First-principles data

Formula; Space group; Method; Remark; Calculated band gap [eV]; measured
dyscrasite (Ag₃Sb); Pmm2; HSE06 hybrid DFT; -; 0.00; Ag3Sb (phase not stated): band gap = 0 eV (metallic, no gap)
K₄SmNp₃O₁₂; P1̄; r²SCAN+U; 4f levels left out; 1.62; -
Na4HgAs2; R-3m; r²SCAN+rVV10; -; 0.94; -
Na₂SrV₄O₁₂; P4/nbm; HSE06 hybrid DFT; -; 4.58; -
KBa2RhH8; P-3m1; HSE06 hybrid DFT; -; 2.67; -
LaGeTe3; P21/c; HSE06 hybrid DFT; -; 1.41; -
double perovskite Sr₂FeIrO₆; P2₁/c; r²SCAN+U; -; 0.00; -
SrVCoAs₂; I4̄m2; HSE06 hybrid DFT; -; 0.00; -
Ni₅Pt; Cmmm; r2SCAN meta-GGA; -; 0.00; -
NaLiVBr₆; C2; HSE06 hybrid DFT; -; 1.47; -
Mg₂Ru₅GeSi₂; P4/mbm; HSE06 hybrid DFT; -; 0.00; -
CsKNpF₆; P3̄1c; r²SCAN+U; -; 2.96; -
Zr₂NiSb; P2₁/m; r2SCAN meta-GGA; -; 0.00; -
Ge₃Ir₂Te₃; R3̄; HSE06 hybrid DFT; -; 1.25; -
BaLa₃Al₂; Pmc2₁; r2SCAN meta-GGA; -; 0.00; -
CdTcO₄; C2/c; HSE06 hybrid DFT; -; 1.65; -